{"compound": "Pd2Pt4Ge3", "space_group": "Amm2", "method": "PBEsol", "remark": "doubtful: it includes the strain energy of another functional's geometry", "ΔE_mix vs. P-62m Pd₂Ge and P-62m Pt₂Ge [meV atom⁻¹]": 2.273}